Computed values

1. WMg3N4 (P-43m, no. 215): DFT-HSE06 computed minimum vertical gap between the valence and conduction bands 4.37 eV
2. CrScNaF6 (Pc, no. 7): r²SCAN+U computed minimum vertical gap between the valence and conduction bands 1.97 eV
3. LiK2BO3 (C2, no. 5): DFT-HSE06 computed minimum vertical gap between the valence and conduction bands 5.55 eV
4. RbBS3 (P21/c): DFT-HSE06 computed minimum vertical gap between the valence and conduction bands 3.57 eV